Calculated properties

With DFT-r2SCAN, we obtain for ScZrZn₂ in P4/mmm, #123 a volume per atom of 18.4 Å³ per atom.
Calculations on a zirconium-on-indium substitution in β-W-type Nb₃In (1/8 substitution) with HISS yield a density of states within about 0.4 eV of the Fermi energy of 0.872 states/eV per atom.
With SCAN+rVV10, we obtain for a neutral vacancy on the iron sublattice in FePd₆Al in P4/mmm, #123 (cell size N_atoms = 32) a density of states within about 0.4 eV of the Fermi energy of 0.754 states/eV per atom, an electron spin polarization in an energy window around EF of -16.80 %, a total spin magnetic moment of the cell of 15.3 μ_B and a largest atomic spin magnetic moment of 3.538 μ_B.
With rVV10, we obtain for a tin-on-indium substitution (site 2 of 2) in CdIn₂Se₄ (cadmium indium selenide) in Fmm2, #42 (1/8 substitution) (remark: doubtful: it includes the strain energy of another functional's geometry) a ΔE_sub of 0.84 eV.
Calculations on a lead-on-indium substitution (site 2 of 4) in In₄Au₃SnBi in P3m1, #156 (1/16 substitution) with OFR2 (remark: doubtful: it includes the strain energy of another functional's geometry) yield a ΔE_sub of 0.35 eV.
With DFT-PBEsol, we obtain for Cl substituting for O in GaPOS3 in P1 (25% Cl) a total spin magnetic moment of the cell of 1 μ_B and a largest atomic spin magnetic moment of 0.220 μ_B.
With DFT-HSE06, we obtain for Y₃AlN(110) in Cmcm, #63 (film 13.6 angstroms in thickness) a density of states within about 0.4 eV of the Fermi energy of 0.546 states/eV per atom.
Calculations on Ga₆AlInAs₆Sb₂ in Pm, #6 with DFT-PBEsol yield a ΔH_mix relative to Ga₃AlAs₃Sb (R3m) and Ga₃InAs₃Sb (R3m) of -1.675 meV atom⁻¹.
Calculations on a neutral Hg vacancy (site 2 of 5) in Hg5ZnSeTe5 in P1 (36-atom cell, from the pure elements) with optB88-vdW (remark: doubtful: it includes the strain energy of another functional's geometry) yield an E_f of 0.89 eV.
Calculations on Y₂ZrP₃(100) in I4/mmm, #139 (film 9.7 angstroms in thickness) with vdW-DF3-opt1 (remark: doubtful: it includes the strain energy of another functional's geometry) yield a surface energy per unit area of 1.66 J m-2.
Calculations on TiV2C2 in Immm with HISS yield a theoretical electronic band gap of 0.00 eV.
With DFT-HSE06, we obtain for BiGaSe₃(010) in P2₁/m, #11 (film 11.7 angstroms in thickness) a surface energy per unit area of 0.19 J m-2.